| formula | symmetry | system | theory | result |
|---|---|---|---|---|
| dittmarite-type KH2NiPO5 | - | - | r2SCAN | formation energy per atom -1.83 eV/atom |
| (001) ZrLu2O5 surface | Cmcm, no. 63 | 5.4 Å thick film | HSE06 | ⟨d_NN⟩ 2.047 Å; vertical distance between the film's topmost and bottommost nuclei 3.538 Å; smallest interatomic separation 1.964 Å |